Simulation summary

Y₃CuSnS₇ in P6₃, hexagonal (ε_biax = +3% in the (0001) plane, all other strains zero) was studied in r2SCAN, where its theoretical band gap equals 1.92 eV. Within HSE06, K2Mg2SbBi in P4mm is found to have a formation energy of -0.63 eV/atom.